DFT results

hexagonal InTa₃Bi₅ (P6/mmm, No. 191), -3% isotropic strain within the (101̄0) plane / DFT-r2SCAN / lattice parameter c: 8.725 Å / density: 11.19 g/cc / mean nearest-neighbour distance: 3.007 Å / shortest center-to-vertex distance in the Bi coordination polyhedron: 2.823 Å / longest Bi–X distance (X = first-shell neighbor): 3.359 Å / strain component in the direction normal to (101̄0): 1.787 %